First-principles data

[linear response in r2SCAN] La4Ge2Cl3 (P-3m1): electron-phonon coupling λ = 0.30
[r²SCAN] Li2Ti4O9 (P-3c1): lattice thermal conductivity along a at 300 K by the Boltzmann equation in r2SCAN = 3.85 W/(m K), lattice thermal conductivity along b at 300 K by the Boltzmann equation in r2SCAN = 3.85 W/(m K), lattice thermal conductivity along c at 300 K by the Boltzmann equation in r2SCAN = 4.27 W/(m K), free path beyond which half of the heat is carried at 300 K by the Boltzmann equation in r2SCAN = 22.1 nm, mean lattice thermal conductivity with one isotope of each element at 300 K by the Boltzmann equation in r2SCAN = 4.03 W/(m K), share of the heat-carrying phonons' scattering that is by four-phonon collisions at 300 K by the Boltzmann equation in r2SCAN = 8.0 %
[GGA-PBEsol] KTa3S6 (P-62m): bulk modulus = 43 GPa
[r2SCAN+rVV10] In3PTe3 (Pmn2_1): bulk modulus = 35 GPa
[G₀W₀@r2SCAN (with r2SCAN's spin-orbit coupling added)] Ba2Ca2Bi2S (I4/mmm): computed least direct gap by G0W0 with spin-orbit coupling = 0.87 eV, computed excess of the least direct gap over the band gap by G0W0 with spin-orbit coupling = 0.00 eV
[Boltzmann transport at a constant relaxation time (r2SCAN's bands fitted to HSE06's, with spin-orbit coupling)] PbGeO3 (R-3), temperature: 900, bands: hse06, doping: 21: Seebeck coefficient with 10²¹ electrons per cm³ at 900 K from the bands alone = -145 μV/K, conductivity mass with 10²¹ electrons per cm³ at 900 K = 1.16 mₑ, complexity factor with 10²¹ electrons per cm³ at 900 K = 2.2, peak power factor with electrons at 900 K for 10 fs = 53.2 μW/(cm K²), peak power factor with electrons at 900 K for 10 fs along the best axis = 68.0 μW/(cm K²), ratio of the best axis's peak power factor with electrons at 900 K to the worst axis's at that doping = 2.9
[r2SCAN+rVV10] Bi2Ge2S5 (P-3m1), (0001) face: surface energy = 0.1 J/m²
[r²SCAN] Cu3Au-type ScPt3: ratio of the second-greatest to the greatest of the three principal plasma energies = 1, share of sunlight that a flat surface absorbs = 43 %, transmittance of daylight through a film 10 nm thick = 11 %, plasmonic quality −ε1/ε2 at 633 nm = 0.00, reflectance at 633 nm = 53 %, contrast of the reflectance between polarisations at 633 nm = 0 points
[r²SCAN] Er3Cu4Ge4 (Immm), (0 0 1) face: surface energy = 1.6 J/m²
[r²SCAN] YScNi (P2_1/m): plasma energy in r2SCAN = 2.21 eV, resistivity at 300 K of a square wire 8 nm wide in r2SCAN = 87.5 μΩ cm, phonon-limited resistivity at 77 K by Ziman's formula = 26.60 μΩ cm, Drude lifetime of the electrons at 300 K in r2SCAN = 7.1 fs, rise of the phonon-limited resistivity with temperature at 300 K in r2SCAN = 0.351 % per K, ratio of the highest to the lowest resistivity by direction in r2SCAN = 3.29
[HSE06, intrinsic part, bands filled at 300 K] Sb3TeS2 (P-3m1): spin Hall conductivity in HSE06 = 104 ħ/e S/cm, spin Hall conductivity in HSE06 with the spin along its own flow = 36 ħ/e S/cm
[r2SCAN+rVV10] wurtzite AlN (P63mc): bulk modulus = 212 GPa [measured: bulk modulus 210 GPa (wurtzite, 300 K)]
[r2SCAN+U, with HSE06's ε∞] Ba2Ni(OH)6 (P2_1/c): highest vibration at Γ, with the longitudinal shift = 3738 cm⁻¹, static birefringence = 0.51
[r²SCAN] Mg2MnGa3 (Cmcm): ratio of the second-greatest to the greatest of the three principal plasma energies = 0.87, share of sunlight that a flat surface absorbs = 34 %, transmittance of daylight through a film 200 nm thick = 0.00 %, plasmonic quality −ε1/ε2 at 555 nm = 0.27, reflectance at 555 nm = 63 %, contrast of the reflectance between polarisations at 555 nm = 13 points
[Boltzmann equation in r2SCAN+U] Ruddlesden-Popper Sr3Fe2O6 (I4/mmm) (remark: without scattering by spins): ratio of the best direction's lattice thermal conductivity to the worst's at 300 K by the Boltzmann equation in r2SCAN+U = 1.31, lattice thermal conductivity in its worst direction at 300 K by the Boltzmann equation in r2SCAN+U = 4.24 W/(m K), mean lattice thermal conductivity in r2SCAN+U at 300 K = 5.12 W/(m K)
[r²SCAN] AgAuO2 (P21/c): volume = 14 Å³ per atom
[r²SCAN] Y3HgS (Pnma), (1 1 1) face: work function = 3.0 eV
[r²SCAN] Zr2Ti2N3 (C2/m), (3 1 -1) face: surface energy = 1.6 J/m²
[r²SCAN] ZrCoBe (Pnma): computed band gap = 0.0 eV
[r2SCAN+rVV10] Y3NiSn2 (Pnma): bulk modulus = 73 GPa
[TASK] zinc-blende CdS (F-43m): computed excess of the least direct gap over the band gap in TASK = 0.00 eV
[HSE06+D3] In2SnS (I-42d): highest vibration at Γ, without the longitudinal shift, in HSE06 = 247 cm⁻¹
[HSE] LaZnPO (R-3m): net magnetic moment = 0.0 μB per atom
[PBE0] Ba(O2)2 (P-1): formation energy = -1.1 eV per atom
[r²SCAN] SrSc2S4 (Pnma): lattice thermal conductivity along a at 300 K by the Boltzmann equation in r2SCAN = 2.77 W/(m K), lattice thermal conductivity along b at 300 K by the Boltzmann equation in r2SCAN = 5.90 W/(m K), lattice thermal conductivity along c at 300 K by the Boltzmann equation in r2SCAN = 2.71 W/(m K), free path beyond which half of the heat is carried at 300 K by the Boltzmann equation in r2SCAN = 24.6 nm, mean lattice thermal conductivity with one isotope of each element at 300 K by the Boltzmann equation in r2SCAN = 3.82 W/(m K), share of the heat-carrying phonons' scattering that is by four-phonon collisions at 300 K by the Boltzmann equation in r2SCAN = 5.5 %
[r²SCAN] Mn5Si3-type Zr5Si3 (P63/mcm), (10-12) surface: work function = 3.8 eV
[r2SCAN, from the optical spectrum] Cu3TiTe4 (P-43m): plasma energy of the free electrons = 2.30 eV
[r²SCAN] Zr6MnZn5 (Immm), (010) surface, no spin: surface energy = 2.1 J/m²
[r²SCAN] alpha-Zn3(PO4)2: lattice thermal conductivity in its best direction at 300 K by the Boltzmann equation in r2SCAN = 2.56 W/(m K)
[r2SCAN+U] Ca2VO3 (P-3m1), gap: own, wavelength: 413, thickness: 200: computed height of the onset of absorption above the band gap = 0.41 eV, computed Kane energy of the transition across the least direct gap = 0.03 eV, refractive index at 413 nm = 2.65, birefringence at 413 nm = 0.569
[Boltzmann equation in r2SCAN+rVV10] AgMg2AlSe4 (I-42m): share of the lattice thermal conductivity that is tunnelling between modes at 300 K by the Boltzmann equation in r2SCAN = 4.00 %, ratio of the best direction's lattice thermal conductivity to the worst's at 300 K by the Boltzmann equation in r2SCAN = 1.04, lattice thermal conductivity in its worst direction at 300 K by the Boltzmann equation in r2SCAN = 2.49 W/(m K), mean width of the phonons, as a share of their frequency, at 300 K by the Boltzmann equation in r2SCAN = 2.00 %, mean lattice thermal conductivity at 300 K by the Boltzmann equation in r2SCAN = 2.56 W/(m K)
[r2SCAN+rVV10 with independent particles and HSE06's gap, at long wavelengths] CuMgGaSe3 (Cm): long-wave birefringence by independent particles = 0.046, long-wave refractive index by independent particles = 2.56